Computed values

At the PBEsol ΔSCF on r²SCAN+rVV10 geometries level, a surface O atom (bonded to Si, and to Hf of the adsorbate; 0.1 Å below the adsorbate-free surface's top heavy atom) beside the adsorbed product of the step O-H* + O-Hf(OMe)3* → (O)2Hf(OMe)2* + MeOH (earlier: Hf(OMe)4 monomer binds at O-H and loses OMe as MeOH) on OH-terminated amorphous SiO₂ (4.1 OH nm⁻²) (θ = 0.69 nm⁻²) (remark: its lab check passed, but had no case like this; one small patch, and a learned potential made the glass; the surface is metastable, as it has a lower form; the product may have lower forms) shows an EB(O 1s) (adsorbate-free surface E_vac = 0, calibrated to one experimental line) of 537.15 eV and an oxygen 1s core-electron binding energy shift (ΔCEBE) from the same level in the substrate of -1.01 eV.
According to RPBE on r²SCAN+rVV10 geometries, W on free-standing pristine 1L 1H-WSe₂ under +4% biaxial strain (tensile) (remark: the same calculation in r2SCAN+rVV10 missed its lab check; the top is a crossing of two electronic states) has an energy at the penetration transition state, referenced to the free atom of -0.58 eV.